Calculated properties

With r2SCAN, we obtain for ZrNb₅C₄ (C2/m, no. 12) a mass per unit volume of 7.43 g/cm^3, a ΔE vs. competing phases of 86 meV/atom, a cohesive energy of 7.46 eV/atom and a total DOS at the Fermi energy of 0.40 per eV per atom.